{"compound": "bromellite (BeO)", "system": "boron replacing beryllium adjacent to an oxygen vacancy defect, charge state +1, C_3v symmetry", "method": "DFT (r2SCAN)", "interatomic distance d_B–O from the defect B, averaged over 3 adjacent O atoms [Å]": 1.532, "net integrated spin magnetization [μB]": 0}